DFT results

r2SCAN meta-GGA gives Zn$_{2}$Sr$_{2}$O$_{2}$TeSe [P3m1] a maximum TSM electromechanical coupling k² of 5.0 %, a largest thin-film piezoelectric coefficient e$_{31}$,f of 0.42 C/m2 and a maximum piezoelectric energy-harvesting figure of merit (FOM) of 1.8 GPa.

r2SCAN+rVV10 gives dicesium disulfide (Cs$_{2}$S$_{2}$) [Immm] a first moment of the normalized cesium partial phonon density of states of 58 1/cm and a first moment of the normalized sulfur partial phonon density of states of 182 1/cm.

r2SCAN with spin–orbit coupling gives conduction electrons in half-Heusler SnNiTh (remark: The undoped crystal's own electrons and holes change the coefficient by 10 μV/K or more up to 10¹⁹ per cm³ at 300 K, up to 10²⁰ at 600 K and up to 10²⁰ at 900 K, and the second set's often at heavier doping and lower temperature too. Those values hang on the gap, and on giving electrons and holes the same relaxation time. HSE06 gives these bands a gap of 0.20 eV) a thermopower at 600 K for a doping level of 1e+18 cm⁻³ of -27 μV K⁻¹, a thermopower at 600 K for a doping level of 1e+19 cm⁻³ of -74 μV K⁻¹, a thermopower at 600 K for a doping level of 1e+20 cm⁻³ of -223 μV K⁻¹ and a thermopower at 600 K for a doping level of 1e+21 cm⁻³ of -101 μV K⁻¹.

r2SCAN+rVV10 gives Na$_{4}$BaCl$_{6}$ (sodium barium chloride) [Cmcm] a high-frequency edge of the phonon DOS of 271 1/cm, a highest LO phonon frequency at Γ of 271 1/cm, an average phonon frequency ⟨ω⟩ of 144 1/cm, a Debye temperature θ$_{D}$ from the average phonon frequency of 276 K, a largest phonon band gap of 0 1/cm and a vibrational energy at 0 K of 26.8 meV per atom.

r2SCAN+rVV10 gives InP$_{2}$S$_{6}$ [R3] a high-frequency edge of the phonon DOS of 573 1/cm, an average phonon frequency ⟨ω⟩ of 247 1/cm, a Debye temperature θ$_{D}$ from the average phonon frequency of 473 K, a largest phonon band gap of 109 1/cm, a vibrational energy at 0 K of 45.9 meV per atom and a c$_{v}$ at 298 K of 0.525 J g⁻¹ K⁻¹.

r2SCAN and HSE06 predicts that chalcopyrite-type silver iron sulfide (remark: signs depend on the cell's orientation) has a d$_{14}$ of 8.7 pC/N and a d$_{36}$ of 6.3 pC/N.

r2SCAN meta-GGA gives Pd3P2S8 [P-3m1] a Fröhlich effective mass for holes of 1.7 m_e and a Fröhlich effective mass for electrons of 1.2 m_e.

r2SCAN+rVV10 gives NiPS3 [R-3] (at 600 K) a phonon frequency below which 50% of the heat is carried for a grain size of 100 nm of 70 1/cm and a phonon frequency below which 90% of the heat is carried for a grain size of 100 nm of 127 1/cm.